Calculated properties

Compound; Space group; Case; experiment; Method; Density of states within about 0.2 eV of the Fermi energy [states/eV per atom]; Spin polarisation near the Fermi level [%]; Maximum local spin moment [μ_B]; E(ε) − E(0) [meV per atom]; Tension-positive uniaxial stress [GPa]
Pt3V; Pm-3m; +2% strain applied along the [111] axis; unstrained Pt3V (phase not stated): ordered moment 1 μB (for V, 1.7 K, atomically ordered); LAK; 0.821; 41.92; 1.751; 5.293; 5.687